When the reaction CoCp(CO)2* → Co(cyclo[CCHCHCHCH])(CO)2* + H* on Si-terminated CoSi2(111) precovered with 5.4 CH3 per nm² (surface cell area 1.49 nm²) is calculated with harmonic transition-state theory on RPBE//rev-vdW-DF2 (remark: the surface itself rearranges; may be too fast, as any rise to the separated fragments isn't counted; the reactant is unbound in this method, so this means little), the log10 of the forward rate constant in s⁻¹ (200 °C) is 7.5, the log10 of the forward rate constant in s⁻¹ (300 °C) is 8.9 and the log10 of the forward rate constant in s⁻¹ (400 °C) is 9.8.